Calculated properties

| Compound | Space group | System | Theory | Remark | Result |
|---|---|---|---|---|---|
| AuCu3-type Ga3Lu | - | - | PBEsol+D3(BJ) | doubtful | DOS near E_F (about ±0.4 eV) 0.322 states/eV per atom |
| Ti3Se4 | P63/m | - | DFT (PBE) | - | DOS near E_F (about ±0.4 eV) 0.563 states/eV per atom |
| Pd2GeSi | Pmc21 | - | AM05 | - | DOS near E_F (about ±0.4 eV) 0.295 states/eV per atom |
| FeMnTi2 | P4/mmm | with +1.5% equibiaxial strain applied parallel to (001) | DFT (PBEsol) | - | DOS near E_F (about ±0.4 eV) 0.759 states/eV per atom; spin polarization near the Fermi level -34.27 %; maximum spin magnetic moment on a single atom 0.766 μB |